First-principles data

triclinic Mg6SO3Se2 in P1, +3% isotropic strain within the (100) plane | DFT-PBEsol | static dielectric constant 9.4
orthorhombic Ti4ZnCoN2 in Amm2, -2.4% isotropic strain within the (010) plane | DFT (r2SCAN) | lowest optical phonon at the zone centre (negative if imaginary) -29.90 cm⁻¹